Compound  Space group  System  Functional  Remark  Change in relaxed ideal work of fracture per Al atom (energy at the new surface minus that in the bulk, negative if embrittling) [eV]  Relative change in relaxed cleavage energy compared with the pristine crystal [%]
cobalt  P63/mmc, #194  cleavage along a (0001) plane doped with Al at Co sites, 4.78 Al atoms/nm² (1 per 4 primitive surface cells), charge-neutral supercell, cleaved between atomic layers 1.98 Å apart  r2SCAN+rVV10 on rescaled PBEsol geometries  the same calculation in PBEsol missed its lab check  -0.66  -9.9